Simulation summary

At the DFT (LDA) level, the (001) surface plane of magnesium bismuth oxide MgBi₂O₆ [P4₂/mnm, No. 136] (film 14.7 angstroms in thickness) shows a VBM depth below vacuum of 6.83 eV.

At the DFT (r2SCAN) level, Zr5Ag [P4/mmm] shows a calculated E_gap of 0.00 eV.

At the DFT (LDA) level, the (110) surface plane of CuZnBi intermetallic [F4̄3m, No. 216] (film 10.9 angstroms in thickness) shows a near-Fermi-level density of states (DOS, window half-width ≈ 0.2 eV) of 0.395 states/eV per atom.

According to DFT (PBEsol), ScHfZrZn₃ intermetallic [I4/mmm, No. 139] has a heat of formation of -0.29 eV atom⁻¹.

According to hybrid DFT (HSE06), the (010) surface plane of BaMg₅Pt₂ intermetallic [Immm, No. 71] (film 4.1 angstroms in thickness) (remark: doubtful: it includes the strain energy of another functional's geometry) has a surface energy γ of 0.76 J m-2.

According to hybrid DFT (HSE06), the potassium cadmium chloride K₄CdCl₆ [R3̄c, No. 167] has a calculated largest gap near E_F of 5.574 eV and a calculated occupied-unoccupied gap of 5.574 eV.

At the DFT (PBEsol) level, Ti₈Mn₂Co₅Rh intermetallic [I4/mmm, No. 139] shows a near-Fermi-level density of states (DOS, window half-width ≈ 0.4 eV) of 0.918 states/eV per atom, an electron spin polarization in an energy window around E_F of 6.21 %, a maximum local spin moment of 0.743 Bohr magnetons and an E_mix (ref. Ti₄MnRh₃ and Ti₄MnCo₃, both P4/mmm) of 8.533 meV atom⁻¹.

At the HSEsol level, the (0001) surface of HfGe2 [P6222] (21.0 Å film) shows a work function Φ of 3.81 eV.

According to hybrid DFT (HSE06), the Ra₂TeH₂ (101) surface [I4/mmm, No. 139] (film 4.2 angstroms in thickness) has a slab thickness between the outermost nuclei of 2.237 Å and a closest atom–atom distance of 2.620 Å.

According to DFT (r2SCAN), a neutral thorium-on-iron antisite defect in filled skutterudite ThFe₄P₁₂ (34-atom cell, μ_i = μ_i(pure element)) has an energy of formation of 6.33 eV.

According to DFT (r2SCAN), a chlorine-on-selenium substitution in Fr₃TeSe [P3, No. 143] (1 in every 6 substituted) (remark: doubtful) has a substitution energy of -1.11 eV.

According to DFT (PBEsol), neutral interstitial copper in K₂WCl₄Br₂ [I4/m, No. 87] (36-atom cell, μ_i = μ_i(pure element)) (remark: doubtful: two programs disagree under PBEsol) has an energy of formation of -0.19 eV.